Calculated properties

| Crystal | Space group | Method | Remark | Density of states within about 0.2 eV of the Fermi energy [states/eV per atom] |
|---|---|---|---|---|
| BiGaI | P-3m1 | PBEsol+D3(BJ) | doubtful | 0.395 |